[transition-state theory on rev-vdW-DF2//r²SCAN+rVV10 (no better than guessing on published processes)] bare TiN(100) surface versus an amorphous SiO2 surface with 4.1 OH per nm², initial uptake of HfCl4 after the inhibitor butanal (100 Pa; a full layer wherever it stays), precursor at 10 Pa (remark: this method missed its lab check on sticking probabilities; first steps on ideal surfaces, not a film's selectivity; one patch of a glass that a learned potential made; the limits are for a further step that takes 1 s or no time; the slab has a lower form; this approach missed its lab check on selectivity; uptake on TiN(100) may be too high): lower limit of lg(r_TiN(100)/r_SiO2) at 150 °C = -7.4, lower limit of lg(r_TiN(100)/r_SiO2) at 250 °C = -8.9, lower limit of lg(r_TiN(100)/r_SiO2) at 350 °C = -9.5, upper limit of log10 of the uptake rate on TiN(100) over that on SiO2 at 150 °C = -4.1, upper limit of log10 of the uptake rate on TiN(100) over that on SiO2 at 250 °C = -3.8, upper limit of log10 of the uptake rate on TiN(100) over that on SiO2 at 350 °C = -3.4